Calculated properties

DFT (r2SCAN) run on protactinium metal(3 2 1) slab (space group I4/mmm) finished: surface energy σ = 1.8 J/m²
DFT (r2SCAN) run on barium rhodium boride BaRh₂B₂ (space group I4/mmm), (0 0 1) slab, terminated at a different atomic plane finished: surface energy σ = 1.2 J/m²
DFT (r2SCAN) run on intermetallic Zr₂Al₅Sn(1 1 0) slab (space group P4/mmm) finished: surface energy σ = 1.5 J/m²
DFT (r2SCAN) run on intermetallic Pd₂Pt₃Ga(0001) slab (space group P6₃/mcm) finished: surface energy σ = 1.4 J/m²
DFT (r2SCAN) run on barium yttrium platinum oxide BaY₂PtO₅ (space group P4/mbm), (0 0 1) slab finished: surface energy σ = 1.6 J/m²
r2SCAN+rVV10 run on dinickel boride(1 0 1) slab (space group I4/mcm), treated as non-magnetic finished: surface energy σ = 2.9 J/m²
r2SCAN+rVV10 run on CsCl-type lithium aluminide(2 1 0) slab finished: surface energy σ = 0.9 J/m²
r2SCAN+rVV10 run on potassium cobalt iridium sulfide K₂CoIrS₄ (space group P2/m), (0 0 1) slab, treated as non-magnetic finished: surface energy σ = 0.7 J/m²